| formula | space group | method | result |
|---|---|---|---|
| C2H10Ga2Ge4N2O12 | P-1 | r2SCAN+rVV10 | n-type DOS effective mass 0.57 m_0; CB effective density of states at 300 K 1.1e+19 cm^-3; ΔE to next CB 2.52 eV; hole effective mass 12 m_0; hole density-of-states effective mass 12 m_0; VB effective density of states at 300 K 1e+21 cm^-3 |
| BaCaGaGe | Amm2 | DFT-r2SCAN | avg. Im ε_inter for λ from 800 to 2500 nm 11 |